| Compound | Space group | Functional | Volume [Å3/atom] |
|---|---|---|---|
| CaMg5Pt6 | Cmmm | r²SCAN | 16.3 |